Simulation summary

When the Be-vacancy pair (Be_B–Vac_N) in h-boron nitride (at the measured lattice, charge -1, spin 1/2, about C2v symmetry, nucleus: B with 3 N at 1.43 to 1.44 Å, 2.47 Å from the atom with the most spin) is calculated with r2SCAN on HSE06 geometries (remark: in a test radical the isotropic part was over 25% off the all-electron value), the a_iso(¹¹B) is 7.94 MHz and the dipolar hyperfine coupling T of ¹¹B (A∥ = a_iso + 2T) is 3.45 MHz.

We ran harmonic transition-state theory on RPBE//rev-vdW-DF2 on the reaction SiH2Br2* → SiH2Br* + Br* on Si-terminated ZrSi2(021) (axes c < a < b) (remark: the saddle is mainly another motion than the bond's breaking) and found that its log10 of the backward rate constant in site⁻¹ s⁻¹ at 300 °C and unit coverages is -2.4 and its log10 of the reactive sticking probability at 300 °C is -9.2.

We ran PBEsol on rescaled r2SCAN geometries on a free-standing (111) nanofilm (thickness 0.43 nm) of ruthenium aluminide (space group Pm3̄m) (5 atomic layers, both faces Al-terminated, 300 K, current along [10-1]) (remark: not checked against measurements; functionals differ widely on its moments) and found that its fraction of bulk conductivity at the same constant scattering time is 0.308.

We ran r2SCAN ΔSCF on a Ga atom (neighbours O at 1.86, 1.92, 2.11 and 2.25 Å; H at 1.53 Å; nearest metal Ga at 2.85 Å; 1.53 Å from the defect) at an O vacancy holding two H (charge 0; as two H on metals; the missing O was bonded to 2 In and 1 Ga; nearest metals Ga at 1.9 Å, Ga at 2.7 Å, In at 2.9 Å, Ga at 3.2 Å and In at 3.3 Å) in non-crystalline In-Ga oxide of metal composition In:Ga = 1:2 (remark: not checked against measurements; a learned potential made the glass) and found that its ΔE_B(Ga 2p) with respect to the pristine-film Ga average is -0.01 eV.